Calculated properties

When ordered YMo0.5W0.5O4 [C2] is calculated with DFT (PBEsol) (remark: doubtful: the cell and its end members may not have kept one structure), the formation energy referenced to the C2/c phases of YWO4 and YMoO4 is -15.16 meV/atom.